Simulation summary

When RaSrCrTaO6 [F-43m] is calculated with r²SCAN, the maximum magnetic moment on an individual atom is 2.40 Bohr magnetons, the μ_0M_s is 0.00 T and the E(lowest non-FM order) − E(FM) is -23.2 meV per magnetic atom.